Simulation summary

Q: What does RPBE on rescaled r2SCAN geometries give for an unsupported Ø 1.18 nm nanowire with [110] axial orientation, made of Os-Al compound Os2Al3 (I4/mmm, tetragonal) (35 atoms per repeat, as Al21Os14) (remark: partly reconstructed from the ideal cut; its moments gain little, and may vanish with more k-points)?
A: The largest local magnetic moment on any atom is 0.55 μ_B, the lowest site magnetic moment (largest moment taken as positive) is 0.00 μ_B and the sum of local magnetic moments per 35-atom cell is 1.01 μ_B.